- fluorinated wurtzite ZnO (101̄0) surface with an F coverage of 11.9 nm⁻², ligand transfer F* + AlCl(CH3)2 → CH3* + AlFCl(CH3), which hands CH3 to a top Zn atom (originally bonded to 4 F and 1 O), 1.34 nm^2 surface supercell: r2SCAN+rVV10 (remark: not checked against measurements; the surface is metastable, as it has a lower form) energy of the most strongly bound state found relative to the separated reactants -2.67 eV, energy change from the most tightly bound state found to the separated products 2.29 eV
- fluorinated α-Al2O3(0001), with 10.2 F per nm², ligand transfer F* + SiCl3(CH3) → Cl* + SiFCl2(CH3), which hands Cl to a top Al atom (originally bonded to 2 O and 2 F), 1.37 nm² cell: rev-vdW-DF2//r2SCAN+rVV10 (remark: not checked against measurements; the starting site has a lower form) energy of the most strongly bound state found relative to the separated reactants -0.84 eV, energy change from the most tightly bound state found to the separated products 0.58 eV
- HfF₄(100) slab, ligand transfer F* + SiCl3(CH3) → Cl* + SiFCl2(CH3), which hands Cl to a top Hf atom (originally bonded to 6 F), 1.52 nm^2 surface supercell: rev-vdW-DF2//r2SCAN+rVV10 (remark: not checked against measurements) energy of the most strongly bound state found relative to the separated reactants -0.91 eV, energy change from the most tightly bound state found to the separated products 0.70 eV
- F-terminated β-Ga₂O₃(010) (11.6 F/nm²), ligand transfer F* + TiCl4 → Cl* + TiFCl3, which hands Cl to a top Ga atom (originally bonded to 3 F and 2 O), 1.37 nm^2 surface supercell: r2SCAN+rVV10 (remark: not checked against measurements; the surface is metastable, as it has a lower form) energy of the most strongly bound state found relative to the separated reactants -2.10 eV, energy change from the most tightly bound state found to the separated products 1.50 eV
- LaF3(0001), ligand transfer F* + BCl3 → Cl* + BFCl2, which hands Cl to a top La atom (originally bonded to 9 F; already with 2 Cl in place of as many F), 1.33 nm² cell: ωB97M-V//r2SCAN+rVV10 (remark: not checked against measurements) energy of the most strongly bound state found relative to the separated reactants -2.05 eV
- α-AlF₃ (112̄0) surface, ligand transfer F* + SiCl4 → Cl* + SiFCl3, which hands Cl to a top Al atom (originally bonded to 5 F), 1.39 nm^2 surface supercell: ωB97M-V//r2SCAN+rVV10 (remark: not checked against measurements) energy of the most strongly bound state found relative to the separated reactants -1.22 eV, energy change from the most tightly bound state found to the separated products 0.94 eV
- amorphous HfOF2, ligand transfer F* + Al(CH3)3 → CH3* + AlF(CH3)2, which hands CH3 to a top Hf atom (originally bonded to 6 F), 1.39 nm² cell: rev-vdW-DF2//r2SCAN+rVV10 (remark: not checked against measurements; one site of one small amorphous model) energy of the most strongly bound state found relative to the separated reactants -1.72 eV, energy change from the most tightly bound state found to the separated products 1.96 eV
- fluorinated (1̄11) facet of m-HfO₂ carrying 18.3 F per square nanometre, ligand transfer F* + TiCl4 → Cl* + TiFCl3, which hands Cl to a top Hf atom (originally bonded to 5 F and 3 O), 1.31 nm^2 surface supercell: rev-vdW-DF2//r2SCAN+rVV10 (remark: not checked against measurements; the starting site has a lower form; the surface is metastable, as it has a lower form) energy of the most strongly bound state found relative to the separated reactants -0.75 eV
- 5-fold site on the GaF₃(011̄2) surface, ligand transfer F* + BBr3 → Br* + BFBr2, which hands Br to a top Ga atom (originally bonded to 5 F), 2.01 nm^2 surface supercell: HSE06-D3(BJ)//r2SCAN+rVV10 (remark: not checked against measurements) energy of the most strongly bound state found relative to the separated reactants -2.33 eV, energy change from the most tightly bound state found to the separated products 1.27 eV
- sixfold-coordinated site on ScF₃(100), ligand transfer F* + Hacac → acac* + HF, which hands acac to a top Sc atom (originally bonded to 6 F), 1.62 nm^2 surface supercell: rev-vdW-DF2//r2SCAN+rVV10 (remark: not checked against measurements) energy of the most strongly bound state found relative to the separated reactants -1.87 eV, energy change from the most tightly bound state found to the separated products 1.16 eV
- InF₃(011̄2) slab, ligand transfer F* + SnCl4 → Cl* + SnFCl3, which hands Cl to a top In atom (originally bonded to 6 F), 1.17 nm^2 surface supercell: HSE06-D3(BJ)//r2SCAN+rVV10 (remark: not checked against measurements) energy of the most strongly bound state found relative to the separated reactants -1.55 eV, energy change from the most tightly bound state found to the separated products 1.54 eV
- MgF₂(110) slab, ligand transfer F* + AlCl2(CH3) → Cl* + AlFCl(CH3), which hands Cl to a top Mg atom (originally bonded to 5 F), 1.58 nm^2 surface supercell: rev-vdW-DF2//r2SCAN+rVV10 (remark: not checked against measurements) energy of the most strongly bound state found relative to the separated reactants -2.03 eV
- fluorinated (1̄11) facet of m-ZrO₂ carrying 18.0 F per square nanometre, ligand transfer F* + AlCl(CH3)2 → Cl* + AlF(CH3)2, which hands Cl to a top Zr atom (originally bonded to 5 F and 3 O; already with 2 Cl in place of as many F), 1.33 nm^2 surface supercell: RPBE//r2SCAN+rVV10 (remark: not checked against measurements; the starting surface has a lower form; the surface is metastable, as it has a lower form) energy of the most strongly bound state found relative to the separated reactants 0.18 eV